DFT results

Formula  Symmetry  Functional  Result
Cm2ReO5  I4/m  HSE06  computed band gap 2.08 eV
CaTiSe3  P63/mmc  r2SCAN+rVV10  Re(ε) at 633 nm 4.0; imaginary part of the dielectric function at 633 nm 8.3
Sr2Pt4Zn3Sn  P-4m2  r²SCAN  Sn 5p PDOS per atom integrated over occupied states 3.0; EF-referenced center of mass of the occupied Sn 5p partial DOS -3.62 eV
SrCuAl2Si  I4mm  r²SCAN  compression modulus 78 GPa
Mg8In3Sn2  Cmmm  r²SCAN  ρλ along the worst axis 77.7 ×10⁻¹⁶ Ω m²
DyRu2Ge2  I4/mmm  r²SCAN  bare Drude plasma energy 4.39 eV; lowest unscreened intraband plasma energy over electric-field directions 3.81 eV; energy of the lowest plasmon mode 15.47 eV; absorptance averaged over the solar spectrum in the opaque limit 50 %; fraction of daylight transmitted by a 10-nm-thick film 30 %; width of the photon-energy range with hyperbolic dispersion 0.00 eV
Fe3Te3O9(TeO3)  P21/c  r2SCAN+U  E_hull 9 meV/atom; calculated density 5.63 g/cc; formation enthalpy with spin-orbit coupling -1.337 eV per atom
LiCe2Br6  C2/m  r2SCAN+rVV10  mean net atomic charge of Li from Bader analysis 0.90 e; mean net atomic charge of Ce from Bader analysis 1.77 e; mean net atomic charge of Br from Bader analysis -0.74 e
V6RhGa  Pm-3  r²SCAN  second-order elastic constant C11 367 GPa; second-order elastic constant C12 129 GPa; second-order elastic constant C44 81.8 GPa
BiSF  Pnma  r2SCAN+rVV10  second-order elastic constant C11 108 GPa; second-order elastic constant C12 55.6 GPa; second-order elastic constant C13 31.5 GPa; second-order elastic constant C22 142 GPa; second-order elastic constant C23 20.9 GPa; second-order elastic constant C33 52.2 GPa
VRu2Rh8  C2/m  r²SCAN  DOS(EF) 1.02 per eV per atom
Rb2KNpSe4  P2/m  r2SCAN+rVV10  magnetic moment 0.00 μB per atom
LiNpBr5  C2/c  r2SCAN+rVV10 shifted to the HSE06 gap  long-wavelength refractive index 1.87; clamped-ion dielectric permittivity ε(∞) 3.50; refractive index at a wavelength of 589 nm 1.94; long-wavelength birefringence 0.067; 589 nm birefringence 0.084; Abbe number Vd 16
Ti5Ga3  P63/mcm  r²SCAN  mean Ti Bader volume 12.7 Å³; mean Ga Bader volume 22.8 Å³
Ni2NbGa  P63/mmc  r²SCAN  Ni 3d PDOS per atom integrated over occupied states 8.8; EF-referenced center of mass of the occupied Ni 3d partial DOS -2.51 eV; Nb 4d PDOS per atom integrated over occupied states 4.3; EF-referenced center of mass of the occupied Nb 4d partial DOS -2.81 eV; Ga 4s PDOS per atom integrated over occupied states 1.2; EF-referenced center of mass of the occupied Ga 4s partial DOS -7.66 eV
ordered W0.75Mo0.25  P2/m  r²SCAN  plasma frequency 7.48 eV; root-mean-square Fermi velocity 9.06 ×10⁵ m/s; interconnect figure of merit ρλ 8.39 ×10⁻¹⁶ Ω m²; min. plasma freq. 7.37 eV; maximum Drude plasma frequency 7.60 eV; product of bulk resistivity and mean free path (ρ0λ) along the optimal axis 8.13 ×10⁻¹⁶ Ω m²